Calculated properties

| formula | space group | case | theory | result | observed |
|---|---|---|---|---|---|
| Li4TaRh3O8 | R-3m | - | DFT-PBEsol | mean density of states in a window of roughly ±0.4 eV centred on EF 0.283 states/eV per atom; near-EF spin polarization 58.60 %; maximum atom-resolved spin moment 0.489 μ_B | - |
| ordered CdS0.5Se0.5 | P-4m2 | -1% uniaxial strain along [100] | DFT-PBE | computed minimum direct energy gap 0.674 eV | - |
| MgS | P63mc | at 4.5 GPa | DFT-PBEsol | static relative permittivity 6.3 | MgS (rock salt, Fm-3m) at ambient pressure: static permittivity = 11 |
| Co2NiAg | I4/mmm | - | PET-OMat-S (machine-learned potential) | arithmetic mean of the Voigt and Reuss shear moduli 51.18 GPa; E_Hill 138.7 GPa; elastic stiffness constant C11 195.9 GPa; elastic stiffness constant C12 164.7 GPa; elastic stiffness constant C13 127.0 GPa; elastic stiffness constant C33 209.6 GPa | - |